DFT-PBE gives LaAgO3 in Pm-3m (remark: doubtful: it includes the strain energy of another functional's geometry) an energy relative to the R-3c phase of 186.0 meV/atom.
DFT-PBE gives Ge3C in Cm an avg. NN distance at the C site (4 neighbors) of 2.022 Å.
In experiments on Pd (Fm-3m), the shear modulus is 44.1 GPa (polycrystal, 293 K), the Young's modulus is 117 GPa (fcc), the C11 is 227 GPa (fcc, 300 K) and the C12 is 171 GPa (fcc, single crystal). DFT-PBEsol predicts that palladium (Pd) in Fm-3m has a density of states within about 0.2 eV of the Fermi energy of 2.116 states/eV per atom, a Fermi-surface average of v_F of 2.982 10⁵ m/s, a modulus of rigidity (Hill average) of 53.82 GPa, a Hill-averaged Young's modulus of 148.5 GPa, a single-crystal elastic constant C11 of 246.8 GPa and a single-crystal elastic constant C12 of 184.0 GPa.
DFT-PBEsol predicts that RuAsP in Pmn2_1 has a V/N of 15.4 Å^3/atom.